With derived from first-order quasi-harmonic phonons in HSE06 (with r²SCAN's k-mesh correction), we obtain for CdCN2 (R-3m) a relaxation strength for thermoelastic damping at 300 K from HSE06 of 16.47 parts per thousand.
Calculations on CaHf15O31 (P1) with derived from first-order quasi-harmonic phonons in HSE06 (with r²SCAN's k-mesh correction) yield a relaxation strength for thermoelastic damping at 300 K from HSE06 of 6.58 parts per thousand.
With derived from first-order quasi-harmonic phonons in HSE06 (with r²SCAN's k-mesh correction), we obtain for PbGa2O4 (Ama2) a relaxation strength for thermoelastic damping at 300 K from HSE06 of 3.03 parts per thousand.
With derived from first-order quasi-harmonic phonons in HSE06 (with r²SCAN's k-mesh correction), we obtain for Ca3GaAs3 (Pnma) a relaxation strength for thermoelastic damping at 300 K from HSE06 of 17.38 parts per thousand.
With derived from first-order quasi-harmonic phonons in HSE06 (with r²SCAN's k-mesh correction), we obtain for half-Heusler TiPtGe a relaxation strength for thermoelastic damping at 300 K from HSE06 of 9.39 parts per thousand.
With derived from first-order quasi-harmonic phonons in HSE06 (with r²SCAN's k-mesh correction), we obtain for Ca2InTaO6 (P21/c) a relaxation strength for thermoelastic damping at 300 K from HSE06 of 11.89 parts per thousand.
With derived from first-order quasi-harmonic phonons in HSE06 (with r²SCAN's k-mesh correction), we obtain for ZnSc2O4 spinel a relaxation strength for thermoelastic damping at 300 K from HSE06 of 8.50 parts per thousand.